RPBE on rescaled r2SCAN geometries gives the Ti-F pair (Ti on Cu's site and F on Cu's site) in Cu (Fm-3m) (108-site supercell, 4.43 Å apart, on lattice sites 4.37 Å apart, sharing 1 host neighbour) (remark: the same calculation in r2SCAN missed its lab check on indium's pairs in Cu and Ag) a binding energy (positive for attraction) of 0.061 eV.